formula, space group, case, theory, remark, vertical photoionization energy (electron release from charge -1) [eV]
monoclinic hafnium(IV) oxide, No. 14, "interstitial Hf, total spin moment of 0 μB in the 0 charge state and 1 μB in the -1 charge state", HSE, such energies were too low in their lab check, 1.20